Computed values

potassium zinc hydride (KZnH3) (R3m, #160); r²SCAN; E_hull (compound itself excluded from the hull): 98 meV/atom
PdTe (palladium monotelluride) (Fm-3m, #225); r²SCAN; E_hull (compound itself excluded from the hull): 87 meV/atom; N(EF): 0.56 per eV per atom
Li2ZnCl4 (Pmn21); r²SCAN+rVV10; E_hull (compound itself excluded from the hull): 20 meV/atom
NaAu4Hg intermetallic (F-43m, #216); r²SCAN; E_hull (compound itself excluded from the hull): -11 meV/atom; N(EF): 0.20 per eV per atom
NaSb3O4I2 (P1, #1); r²SCAN; E_hull (compound itself excluded from the hull): 57 meV/atom
Y2ZnN2S (R-3m); r²SCAN; E_hull (compound itself excluded from the hull): 26 meV/atom
Rh4Zn2TlSn intermetallic (P4/mmm, #123); r²SCAN; E_hull (compound itself excluded from the hull): 41 meV/atom; N(EF): 0.17 per eV per atom
K2TiGeSe4 (Fddd, #70); r²SCAN+rVV10; E_hull (compound itself excluded from the hull): 107 meV/atom